DFT results

DFT (r2SCAN) predicts that tetragonal LaTiMnGe2 in I-4m2 has a Mn–Ge nearest-neighbor distance of 2.60 Å, a Ti–Ge nearest-neighbor distance of 2.60 Å and a La–Ge nearest-neighbor distance of 3.25 Å. DFT (r2SCAN) gives orthorhombic TaNbPd2B2 in Amm2 a free-carrier plasma energy without interband screening of 4.50 eV, a lowest bare plasma energy over all polarisations of 2.83 eV, a first (lowest) plasmon energy of 18.75 eV, an opaque-surface solar absorptance α_sol of 43 %, a daylight transmittance of a 10 nm film of 18 % and a width of the hyperbolic region of 0.00 eV. DFT (r2SCAN) gives monoclinic La3Rh4Ga4 in C2/m a plasma frequency of 3.50 eV, a root mean square (RMS) electron velocity on the Fermi surface of 3.77 ×10⁵ m/s, a resistivity–mean free path product (ρλ) of 15.7 ×10⁻¹⁶ Ω m², a minimum plasma energy ħω_p of 2.44 eV, a maximum Drude plasma frequency of 3.98 eV and a resistivity × MFP along the best axis of 12.4 ×10⁻¹⁶ Ω m². DFT (r2SCAN) predicts that orthorhombic Nb3CoB7 in Cmcm has a real part of the dielectric function at 633 nm of -5.3 and an imaginary part of the dielectric function at 633 nm of 26.